Simulation summary

Task: estimate the PET-OMat-S (machine-learned potential) result for orthorhombic ThGa [Cmcm].
Answer: GH 35.61 GPa, VRH-averaged elastic modulus E 92.37 GPa, VRH Poisson's ratio 0.297, polycrystalline longitudinal sound velocity 3.569 km s⁻¹, speed of sound (shear waves, polycrystal) 1.918 km s⁻¹ and elastic-constant Debye temperature TD 215.6 K

Q: What does PBEsol give for alumotantite (AlTaO4)?
A: The distance from aluminum to the furthest atom in its first coordination sphere is 1.920 angstrom.